r²SCAN+rVV10 gives the cubic ZnS(110)/cubic BAs(110) interface a W_sep of 0.773 J/m2, a smallest cross-interface atomic separation of 1.94 Å and an interface dipole potential step ΔV of -0.319 eV.
r²SCAN+rVV10 gives the cubic SrTl(111)/rhombohedral Sb₂TeSe₂(0001) interface (remark: this method failed a lab check: work of separation) a W_sep of 1.08 J/m2.
r2SCAN gives cubic Li₂AuSn in F4̄3m a shear modulus G of 29 GPa and an elastic modulus of 77 GPa.
r²SCAN+rVV10 gives the tetragonal YSi₂(001)/tetragonal BaAu₂O₄(110) interface (remark: this method failed a lab check: work of separation) a W_sep of 4.53 J/m2.
r2SCAN predicts that rhombohedral Ti₂CN in R3̄m has an energy released upon reaction with solid Ni of 0.00 eV per Ni atom and a first-step mass gain due to Ni uptake of 0.0 %.
r²SCAN+rVV10 with HSE06 band edges predicts that orthorhombic LaGaO₃(100) on top of cubic SrTiO₃(110) has a valence band discontinuity ΔEv (positive if higher in the film) of -0.287 eV and a conduction band discontinuity ΔEc (positive if higher in the film) of 1.88 eV.
a dielectric-dependent hybrid+SOC gives the interface of PbHfO₃ with SrHfO₃ on a (001) Sr₀.₅Pb₀.₅HfO₃ substrate a valence band discontinuity ΔEv (positive if higher in the first layer) of 1.25 eV, a calculated band gap of the first layer of 3.57 eV and a calculated band gap of the second layer of 6.44 eV.
r2SCAN gives Bi/AlGaAs₂(001) an interfacial energy per unit area (γ_int) of 0.698 J/m2.
r²SCAN+rVV10 gives the fcc Ni(111)/cubic BP(110) interface, lattice match 3 a smallest cross-interface atomic separation of 2.00 Å and an interface dipole potential step ΔV of -0.501 eV.
r²SCAN+rVV10 predicts that I-42d CuInSe2(101) on P-4m2 InGaSb2(100) [zincblende (110)] has a W_sep of 0.684 J/m2, a smallest cross-interface atomic separation of 2.67 Å and an interface dipole potential step ΔV of 0.583 eV.
r2SCAN predicts that NiSi2 on Si(110) has an interfacial energy per unit area (γ_int) of 0.882 J/m2.
r²SCAN+rVV10 gives the tetragonal Sn(101)/413 MAX phase AlTi₄N₃(0001) interface a W_sep of 3.22 J/m2, a smallest cross-interface atomic separation of 2.81 Å and a work function difference (film minus the substrate) of -0.774 eV.
r²SCAN+rVV10 with HSE06 band edges gives cubic MgAl₂O₄(111) on top of anosovite-type Ta₃N₅(110) a valence band discontinuity ΔEv (positive if higher in the film) of -1.83 eV and a conduction band discontinuity ΔEc (positive if higher in the film) of 3.21 eV.
r²SCAN+rVV10 predicts that the B1 MgO(100)/tetragonal AgLaOS(001) interface, lattice match 3 has a smallest cross-interface atomic separation of 2.32 Å.
r²SCAN with HSE06 band edges gives Y₃Si₅/InAlAs₂(001) (remark: this method failed a lab check: a barrier's change between two contacts on one III–V crystal; this method failed a lab check: a barrier's change between two nitrides or other such compounds on Si or Ge) a Schottky barrier height for electrons of 0.719 eV and a Schottky barrier height for holes of 0.641 eV.
r2SCAN gives Y₃Si₅/Si(001) an interfacial energy per unit area (γ_int) of 1.09 J/m2.